Calculated properties

compound  symmetry  case  method  remark  result
MgPb3S3Se  R3m, rhombohedral  -  DFT-r2SCAN  -  lattice constant a 4.107 Å; lattice constant c 41.12 Å
ZnTe  P6_422, hexagonal  zinc-site scandium, 1 of 12 replaced  DFT-r2SCAN  -  lattice constant a 4.296 Å; lattice constant c 9.909 Å; mean distance from the doped site to its 4 nearest neighbours 2.843 Å; change in volume per atom 2.390 %
Sn2Ge4SeTe5  Pm  Pb substituting for Ge (next to 6 Te), 1 in 8  DFT-r2SCAN  -  lattice constant a 4.571 Å; lattice constant b 4.248 Å; lattice constant c 18.80 Å; mean distance from the doped site to its 6 nearest neighbours 3.185 Å; change in volume per atom 2.409 %
Nb5V  C2/m, monoclinic  niobium-site hafnium (site 3 of 3), 1 of 20 replaced  DFT-PBEsol  -  lattice constant a 4.612 Å; lattice constant b 13.62 Å; lattice constant c 3.237 Å; mean distance from the doped site to its 14 nearest neighbours 3.020 Å; change in volume per atom 0.816 %
Ba4N2FBr  R-3m, rhombohedral  nitrogen-site sulfur, 1 of 8 replaced  DFT-r2SCAN  -  lattice constant a 4.119 Å; lattice constant c 43.40 Å; mean distance from the doped site to its 6 nearest neighbours 3.000 Å; change in volume per atom 2.156 %
Ba2FeTaO6  P4/mmm, tetragonal  -  DFT-r2SCAN  not the ground state  lattice constant a 4.023 Å; lattice constant c 8.323 Å
Ga4NP3  R3m, rhombohedral  phosphorus-site silicon (site 2 of 3), 1 of 12 replaced  DFT-r2SCAN  -  lattice constant a 3.699 Å; lattice constant c 36.57 Å; mean distance from the doped site to its 4 nearest neighbours 2.353 Å; change in volume per atom 0.381 %
Mg5La2Y  C2/m  -  DFT-PBEsol  -  lattice constant a 7.279 Å; lattice constant b 7.289 Å; lattice constant c 8.906 Å